DFT results

When Mg2CoZn3 (space group R-3m) (+1.2% shear strain between [11-20] and [1-100]) is calculated with HISS (remark: doubtful: the cells may be in different spin or electronic states, so their differences needn't come from the stated change), the DOS within ~0.2 eV of EF is 0.409 states/eV per atom, the strain energy Es is 0.011 meV/atom and the shear stress σs is 0.490 GPa.

When SrMnO3 (strontium manganese oxide) (space group R-3c) (non-spin-polarized) is calculated with r2SCAN+SOC (remark: doubtful: it includes the strain energy of another functional's geometry), the total energy relative to the ferromagnetically initialized calculation is 1724 meV per Mn atom.

When Ca2AgBiSe4 (calcium silver bismuth selenide) (space group P2/m) is calculated with PET-MAD-S 1.6 (machine-learned potential) (remark: without LO-TO splitting), the highest-frequency Γ mode without LO–TO splitting is 220 1/cm.

When In3AlP2Sb2 (space group P-4m2) is calculated with HSE06, the E_form is -0.29 eV atom⁻¹.

We ran TPSS on CsNO2 (space group P3_121) and found that its E_form is -0.87 eV atom⁻¹. Measurements on CsNO2 (Pm-3m) find a formation enthalpy of -85 kcal/mol (298 K).

We ran r²SCAN on LuAgSe2 (space group P-421m) and found that its volume is 23.5 Å^3/atom.

We ran LDA on beta-MoGe2 (space group I4/mmm) and found that its Debye temperature from elastic constants is 537.2 K.

We ran PBEsol on MgZn3SeTe3 (space group P3m1) and found that its volume is 27.8 Å^3/atom.

When ZrAg3S4 (zirconium silver sulfide) (space group P-43m) is calculated with PET-OMat-S (machine-learned potential), the shear modulus (VRH average) is 16.28 GPa, the VRH-averaged elastic modulus E is 38.45 GPa, the elastic constant C11 is 47.05 GPa, the elastic constant C12 is 6.58 GPa, the elastic constant C44 is 14.07 GPa and the ν_VRH is 0.181.

When KAgC2N2 (space group R-3m) (uniaxial strain ε = -1% along [1-100]) is calculated with AM05 (remark: doubtful), the conduction-band effective mass is 0.85 mₑ.

When Zn5SeTe4 (space group I-4) is calculated with MACE-MPA-0 (machine-learned potential), the B0 is 47 GPa.

We ran r²SCAN on Ge5Si5C2 (space group Cm) (uniaxial strain ε = +1.6% along [010]) and found that its volume is 17.8 Å^3/atom.

We ran LDA on V2S5 (vanadium sulfide) (space group P2_1/m) (uniaxial strain ε = +1% along [010]) and found that its DOS within ~0.4 eV of EF is 0.260 states/eV per atom.

We ran LAK on the Ti-Ag-Al compound TiAg2Al (space group P4/mmm) (remark: doubtful: it includes the strain energy of another functional's geometry) and found that its E_form is 0.14 eV atom⁻¹.

We ran LDA on Ba2IrPtSe6 (barium iridium platinum selenide) (space group Fm-3m) (at 4 GPa) and found that its theoretical bandgap is 0.00 eV.

We ran PBEsol on NbAg3 (space group Fm-3m) and found that its E_form is 0.32 eV atom⁻¹.

We ran r²SCAN on PtNi6Ge (platinum nickel germanide) (space group P-6m2) (ferromagnetic order) (remark: doubtful) and found that its E_form is -0.12 eV atom⁻¹.

We ran PBEsol on PdAuSb4 (palladium gold antimonide) (space group P4/mmm) and found that its E_form is -0.13 eV atom⁻¹.

We ran rev-vdW-DF2 on HfTi3Ge2 (hafnium titanium germanide) (space group P-3m1) (remark: doubtful: the average over energy may be far from the value at the Fermi level itself, and can even change the other way) and found that its DOS within ~0.4 eV of EF is 0.759 states/eV per atom.

We ran r²SCAN on monoclinic Ga2S3 ((001) in-plane biaxial strain of +2.4%) and found that its conduction-band effective mass is 0.30 mₑ.

When Mg2CuAs2O8 (space group P-1) is calculated with PET-OMat-S (machine-learned potential), the B0 is 72 GPa.

We ran HSE03 on Y4SnBiS2 (yttrium tin bismuth sulfide) (space group P2/m) and found that its volume is 25.8 Å^3/atom.

When Ga2S2Te (space group R-3m) ((0001) in-plane biaxial strain of -2%) is calculated with r2SCAN+D3(BJ), the volume is 20.9 Å^3/atom.

We ran OFR2 on V4AlB5 (space group Amm2) (at 1.5 GPa) and found that its DOS within ~0.2 eV of EF is 0.466 states/eV per atom.